Calculations on Ti diffusion by exchange with a vacancy in RuAl (Pm-3m, No. 221) (substitutional on the Al site, paired with V_Al) with DFT (r2SCAN) (remark: this method missed its lab check; the vacancy wasn't relaxed in its final electronic state) yield an Ea for diffusion at constant cv of 3.53 eV.
With r2SCAN-D4//PBE0-D3(BJ), we obtain for the gas-phase reaction TaCl5 + H2O → TaCl4(OH) + HCl (remark: not checked against measurements; the barrier from the reactants' complex may be much higher) a ΔH‡ (298 K), one step, relative to separated reactants of -3.6 kJ/mol.
Calculations on the gas-phase reaction CH3NH2 → CH2NH + H2 with RPBE//PBE0-D3(BJ) (remark: not checked against measurements) yield a reaction enthalpy ΔrH at T = 298 K of 95.3 kJ/mol.
With RPBE//r2SCAN+rVV10, we obtain for the removal of one surface atom as GeH2Br(g) on HBr-adsorbed Ge(100) (θ = 6.3 HBr/nm², clean starting surface: p(2×2), buckled dimers) (1.28 nm² supercell) (remark: not checked against measurements; a rebuilt layer, which a real surface needn't reach; an upper bound) a removal energy at the easiest site found, with any ligands taken from the surface of 1.86 eV.
With ωB97M-V//ωB97X-D3(BJ), we obtain for gaseous La(SH)2 (name: bis(sulfanyl)lanthanum) (remark: a ground state's spin is unsure) a change in anion energy upon geometry optimization from the neutral structure of -0.21 eV.
Calculations on the aqueous reaction Si(NH2)2NH(SiH2NH) (ring cluster model of silicon nitride) + H3O⁺ with acid hydrolysis of the Si–N bond at Si(NH2)2-NH (associative pathway, 3 additional explicit waters, etchant concentration 1 mol/L) with r2SCAN-D4/SMD//B3LYP-D4 (remark: this method missed its lab check; probably overstates the barrier, as another protonated group would leave first; ωB97M-V's Si-N barriers are far below those from measured etch rates) yield an overall free-energy barrier ΔG‡ (25 °C, largest climb from the reactants or any earlier minimum) of 15.2 kJ/mol and a lg(k/s⁻¹) per bond from Eyring theory at 25 °C and c(etchant) = 1 mol/L of 10.1.
With r2SCAN+rVV10, we obtain for RuO4 adsorbed on α-cristobalite SiO2(101) with 4.9 Q³ silanols per nm² (surface cell area 1.63 nm²) (remark: not checked against measurements) an adsorption energy for molecular (undissociated) adsorption, negative if favourable of -0.45 eV.
Calculations on an isolated MgO(110) slab of 10 cation planes built from the B1 (Fm-3m) phase ((2×2) surface cell of 50 Å², 1 NH3 adsorbed per side) with r2SCAN+rVV10 (remark: the same calculation in HSE06 missed its lab check; sensitive to the arrangement of H; the k-mesh can miss a band edge) yield an ionisation energy I from bulk Ev (mean of top and bottom faces) of 5.76 eV.
Calculations on C on O's site next to C on O's site in monoclinic ZrO2 (P21/c) (charge -2, on the O site with 4 Zr at 2.15 to 2.27 Å and the O site with 3 Zr at 2.05 to 2.16 Å, atom: Zr with 5 O at 2.04 to 2.51 Å and 2 C at 2.13 to 2.19 Å, 2.1 Å from the defect) with HSE06 ΔSCF on r2SCAN geometries (remark: such values missed their lab check, which had only other elements) yield a change in zirconium 3d binding energy from its perfect-crystal value of -2.31 eV.
With PBE0-D3(BJ), we obtain for the gas-phase reaction AlH2(OMe) → AlH + MeOH (remark: not checked against measurements) a reaction enthalpy ΔHr at T = 298 K of 249.6 kJ/mol and a ΔS(298 K, 1 bar) for the reaction of 131 J/(mol K).
Calculations on a freestanding 3.13-nm-thick (001)-oriented thin film of MoSi2 (I4/mmm, No. 139) (24 atomic planes, Si termination top and bottom, bulk-truncated d12(Si–Mo) = 1.29 Å, 300 K, I ∥ [010]) with RPBE on rescaled r2SCAN geometries (remark: not checked against measurements) yield a ballistic electrical conductance per unit transverse length of 6.97 G₀/nm, a ballistic conductance per unit area of 0.171 ×10¹⁵ S/m², a Sharvin conductance per unit area relative to the bulk value of 1.53 and a fraction of bulk conductivity at the same constant scattering time of 1.33.
With DFT (r2SCAN), we obtain for a Ga atom (bonded to 4 O; 3.22 Å from the defect) at an O vacancy holding two H (charge 0; as two H on metals; the missing O was bonded to 2 In and 2 Zn; nearest metals In at 1.9 Å, In at 2.2 Å, Zn at 2.3 Å, Zn at 2.3 Å and Ga at 3.4 Å) in low-density amorphous InGaZnO4 (5.24 g/cm³) (remark: not checked against measurements; a learned potential made the glass; with the core hole its sign may differ) a Ga 1s binding energy shift in the initial-state approximation, relative to the Ga mean in the pristine film of 0.06 eV and a ΔEB(Ga 1s, initial state) with respect to the same site in the defect-free cell of 0.26 eV.
With transition-state theory on PBE0-D3(BJ) on r2SCAN+rVV10 geometries, we obtain for one Kr atom in Si4O5N2 (amorphous) (remark: not checked against measurements; a learned potential made the glass; uncertain by an order of magnitude or more; a real film may be far more permeable) a base-10 logarithm of the dilute-gas permeability P in mol/(m s Pa) at 25 °C, median across 5 cells of -66.1, a base-10 logarithm of the dilute-gas permeability P in mol/(m s Pa) at 200 °C, median across 5 cells of -46.9, a base-10 logarithm of the dilute-gas permeability P in mol/(m s Pa) at 400 °C, median across 5 cells of -37.2 and a base-10 logarithm of the dilute-gas permeability P in mol/(m s Pa) at 900 °C, median across 5 cells of -27.3.
Calculations on one Ti atom filling a single Si vacancy 3.0 Å beneath the Co/Si-terminated (100) facet of CoSi with RPBE on rescaled rev-vdW-DF2 geometries (remark: the same calculation in rev-vdW-DF2 missed its lab check on pure metals; the clean slab may be magnetic) yield an energy to replace one silicon atom with titanium using the elemental solids as reservoirs of 0.18 eV.
Calculations on a C atom (in C8H8O2Ru; bonded to O and Ru) of reacted tricarbonyl(1,3-cyclohexadiene)ruthenium (split into C8H8O2Ru (on Mo and O) and CO (on Mo)) on Mo(110)-(2×1) with 0.5 ML of O in threefold hollow sites (θ = 0.89 nm⁻²) with RPBE ΔSCF on r2SCAN+rVV10 geometries (remark: its lab check passed, but had no case like this; other products may be lower) yield a C 1s core-level binding energy relative to EF (calibrated against one experimental peak) of 285.68 eV.
With DFT (r2SCAN), we obtain for LuIrSn (P-62m) (r2SCAN structure) a ρ₀λ product along a (constant mean free path approximation) of 26.1 ×10⁻¹⁶ Ω m², a ρ₀λ product along c (constant mean free path approximation) of 10.2 ×10⁻¹⁶ Ω m² and a ρλ (constant λ, from direction-averaged σ) of 17.2 ×10⁻¹⁶ Ω m².